Calculations on Li3CuFe2O6 (C2/m) with r2SCAN meta-GGA yield an average volume per atom of 8.9 Å3/atom.
With r2SCAN meta-GGA, we obtain for BaZnO2 (barium zincate) (P3_121) a r2SCAN high-frequency relative permittivity of 3.87.